Computed values

Crystal; Space group; Case; Theory; Result
TaCo4Ag; F-43m; Cu substituting for Ag, 1 in 4; r²SCAN; "density of states within about 0.4 eV of the Fermi level 0.953 states/eV per atom; spin polarisation near the Fermi level -53.41 %; largest spin moment on one atom 1.624 μB"
tetragonal bismuth oxytelluride; I4/mmm; Co atom occupying a Bi lattice site (CoBi), 1/10 substitution; PBEsol; "density of states within about 0.4 eV of the Fermi level 0.270 states/eV per atom; spin polarisation near the Fermi level -23.87 %; net spin moment of the cell 3.126 μB; largest spin moment on one atom 2.419 μB"
monoclinic SnGeSi3; C2/m; -; LDA; density of states within about 0.4 eV of the Fermi level 0.070 states/eV per atom
orthorhombic VMo3S4Te4; Imm2; neutral Te-on-Mo antisite (Te_{Mo}) (3-fold site), periodic cell with 24 atoms; LDA; density of states within about 0.4 eV of the Fermi level 0.527 states/eV per atom
tetragonal Al4In3AuBa2; P-4m2; Si atom occupying an In lattice site (SiIn) (4-fold site), 6.67% Si-doped; vdW-DF3-opt1; density of states within about 0.4 eV of the Fermi level 0.392 states/eV per atom
C11b Cr2Al; I4/mmm; Mo substituting for Cr, 10% Mo; PBEsol; density of states within about 0.4 eV of the Fermi level 0.767 states/eV per atom
trigonal Sn2PdAu3In3; P3m1; Sb atom occupying a Sn lattice site (SbSn) (10-fold site), 1/8 substitution; HSE12s; density of states within about 0.4 eV of the Fermi level 0.314 states/eV per atom
orthorhombic InHf3N; Cmcm; -; r²SCAN; density of states within about 0.4 eV of the Fermi level 0.462 states/eV per atom